{"formula": "CdxMg1−xCN2 (x = 0.5)", "sg": "No. 166", "case": "randomly mixed alloy", "xc": "DFT (r2SCAN)", "formation energy [eV/atom]": -0.38}